DFT results

BEEF-vdW run on LaYAl2 in Fm-3m, #225, substitutional zinc on the aluminum site, site fraction 1/16 finished: substitution energy = 0.02 eV